Calculated properties

surface reaction TiBr4* + AlCl2* → AlBrCl2* + TiBr3* on the Al-terminated γ-TiAl(110) surface
functional: rev-vdW-DF2
Ti–Br distance in the transition state, breaking bond: 3.09 Å
forming Br-Al bond distance at the TS: 2.61 Å
abs(ν_imag) at the TS, rigid slab: 36 cm⁻¹
Bader charge on the adsorbate in the transition state (net): -2.25 e
zero-point energy contribution to the forward activation barrier: -0.01 eV

low-density amorphous InGaZnO4 (5.24 g/cm³), In atom (bonded to 5 O; 3.52 Å from the defect) at interstitial H (charge -1; as H on metal; nearest metals Zn at 1.6 Å, Zn at 2.6 Å, Ga at 2.7 Å, Zn at 3.1 Å and In at 3.1 Å)
functional: LAK on r²SCAN geometries
remark: such values missed their lab check, which had only other elements; a learned potential made the glass; usually not the lowest form at this charge
¹¹⁵In NMR quadrupolar coupling parameter C_Q: 204 MHz

CH3CH2CH2C adsorbed on Al-terminated Al3Ti(110)
functional: RPBE//rev-vdW-DF2
remark: the same calculation in rev-vdW-DF2 missed its lab check
ΔE_f [CH4(g)/H2(g) reference]: 4.23 eV

alpha-quartz SiO2, As(Si)–O(i), charge +1, atom: As with 4 O at 1.67 to 1.73 Å, part of the defect
functional: HSE06 ΔSCF on r²SCAN geometries
remark: such values missed their lab check
As 3d core-level binding energy shift relative to substitutional As on the Si site in charge state +1: -0.09 eV

the reaction Rh(PF3)3* → Rh(PF3)2* + PF3* on Al/Rh-terminated RhAl(110)
functional: RPBE//rev-vdW-DF2
remark: this method puts whole depositions too far uphill
Δ_rE for separately adsorbed species: -0.85 eV

the reaction AlH3Br* → AlH2Br* + H* on Mo(110)
functional: RPBE//rev-vdW-DF2
remark: a bond is so stretched that an adsorbate may be little more than its pieces
activation barrier relative to the adsorbed reactant: 0.06 eV

Si-I, point defect W(i), in the lowest-energy configuration along its migration path
functional: HSE06 hybrid DFT
remark: the same calculation in r2SCAN missed its lab check
relaxation volume for q = +1, E_F at the VBM: 4.7 Å3
V_rel (q = +1, E_F = CBM): 1.9 Å3

amorphous TiO2 with 4.1 OH per nm², carrying the product of O-H* + MoO2Cl2 → O-MoO2Cl* + HCl, reaction MoO2Cl* + H2 → MoHO2* + HCl, surface cell area 1.46 nm², p = 10 Pa
functional: transition-state theory on rev-vdW-DF2//r²SCAN+rVV10
remark: not checked against measurements; one patch of a glass that a learned potential made; the precursor's own reaction is doubtful
E_a(from adsorbed state, 250 °C) in the Arrhenius rate law: 1.24 eV
log10 of the rate constant from the adsorbed state in s⁻¹ at 250 °C: -2.7
log10 of the rate constant of the reverse reaction in s⁻¹ at 250 °C: 7.6
Arrhenius activation energy of the gaseous product's desorption step, 250 °C: 0.31 eV
log10[k_des(product) (s⁻¹)] at 250 °C: 12.1
log10 of the reaction probability per impingement at T = 250 °C: -15.2